Calculated properties

[DFT-r2SCAN] InPSe3S (space group P1): mean electronic permittivity = 6.30, mean static permittivity = 9.6, mean polar phonon = 22 meV, mean phonon = 24 meV
[r²SCAN + SOC] GeLi (space group I41/a), mobile holes (h⁺) (remark: The undoped crystal's own electrons and holes change the coefficient by 10 μV/K or more up to 10²⁰ per cm³ at 300 K, up to 10²⁰ at 600 K and up to 10²⁰ at 900 K, and the second set's often at heavier doping and lower temperature too. Those values, of which some even have their sign reversed, hang on the overlap, and on giving electrons and holes the same relaxation time. r2SCAN can close a real gap. HSE06 gives these bands no gap): Seebeck coefficient at 300 K (doping 1e+18 per cm³) = -3 μV/K, Seebeck coefficient at 300 K (doping 1e+19 per cm³) = -2 μV/K, Seebeck coefficient at 300 K (doping 1e+20 per cm³) = 7 μV/K, Seebeck coefficient at 300 K (doping 1e+21 per cm³) = 24 μV/K
[r²SCAN+rVV10] CsCuS4 (space group P212121), at 300 K: median speed (heat carriers along the worst direction) = 0.99 km/s, median lifetime (heat carriers along the worst direction) = 11 ps
[HSE06 + SOC] IrSF (space group P3m1), electrons: highest power factor over relaxation time (300 K) = 20 ×10¹⁰ W/(m K² s), highest power factor over relaxation time (600 K) = 47 ×10¹⁰ W/(m K² s), highest power factor over relaxation time (900 K) = 64 ×10¹⁰ W/(m K² s)